In-Ga-Zn oxide (amorphous, 1:4:1 metal atomic ratio), Ga atom (bonded to 4 O; 3.99 Å from the defect) at an O vacancy holding one H (charge +1; as H on metal; the missing O was bonded to 1 In and 2 Ga; nearest metals Ga at 1.8 Å, Ga at 1.9 Å, In at 2.4 Å, Ga at 3.2 Å and Ga at 3.5 Å)
functional: r2SCAN
remark: not checked against measurements; a learned potential made the glass; without the cell's charged background, about 0.2 eV higher per unit of positive charge; with the core hole its sign may differ
Ga 1s binding energy shift without final-state effects, relative to the Ga average in the defect-free film: 0.38 eV
initial-state chemical shift of the Ga 1s XPS binding energy from the same atom's defect-free value: 0.11 eV

amorphous Ga-Zn oxide (Ga:Zn = 5:1), Ga atom (bonded to 5 O; to 4 O without the defect; 3.10 Å from the defect) at an O vacancy with one H 2.9 Å away (charge -1; as H on metal; the missing O was bonded to 3 Ga; the metals nearest to the vacant site are Ga at 1.6 Å, Ga at 1.6 Å, Ga at 2.1 Å, Ga at 3.4 Å and Ga at 3.4 Å)
functional: r2SCAN
remark: not checked against measurements; a learned potential made the glass; metals trap two of the electrons; without the cell's charged background, about 0.2 eV higher per unit of positive charge; with the core hole its sign may differ
Ga 1s binding energy shift without final-state effects, relative to the Ga average in the defect-free film: -0.31 eV
initial-state chemical shift of the Ga 1s XPS binding energy from the same atom's defect-free value: -0.03 eV

indium gallium oxide (amorphous, 1 In per 5 Ga), Ga atom (bonded to 4 O; 2.88 Å from the defect) at an O vacancy holding two H (charge +2; as one H on metal and a hydroxyl; the missing O was bonded to 3 Ga; nearest metals Ga at 1.9 Å, Ga at 2.2 Å, Ga at 2.3 Å, In at 3.5 Å and Ga at 3.7 Å)
functional: r2SCAN
remark: not checked against measurements; a learned potential made the glass; without the cell's charged background, about 0.2 eV higher per unit of positive charge; with the core hole its sign may differ
Ga 1s binding energy shift without final-state effects, relative to the Ga average in the defect-free film: 0.74 eV
initial-state chemical shift of the Ga 1s XPS binding energy from the same atom's defect-free value: 0.12 eV

indium gallium oxide (amorphous, 1 In per 2 Ga), Ga atom (with a share of the trapped electrons; neighbours O at 1.87, 1.88 and 1.90 Å; nearest metal In at 2.51 Å; 2.92 Å from the defect) at an O vacancy holding one H (charge -1; as H on metal; the missing O was bonded to 3 Ga; nearest metals Ga at 1.6 Å, Ga at 2.1 Å, Ga at 2.9 Å, In at 3.1 Å and In at 3.4 Å)
functional: r2SCAN
remark: not checked against measurements; a learned potential made the glass; metals trap two of the electrons, and in HSE06 such forms are almost never as stable as charge +1; includes a lasting rearrangement of the glass; without the cell's charged background, about 0.2 eV higher per unit of positive charge; with the core hole its sign may differ
Ga 1s binding energy shift without final-state effects, relative to the Ga average in the defect-free film: 0.38 eV
initial-state chemical shift of the Ga 1s XPS binding energy from the same atom's defect-free value: 0.29 eV